[TM] TaPd₂, (001) slab, ≈12-Å-thick layer (remark: doubtful): electronic DOS in a window of about ±0.2 eV centered on the Fermi energy = 0.750 states/eV per atom
[PBEsol] InAl4P4Sb (Imm2): atomic volume = 22.9 Å³/atom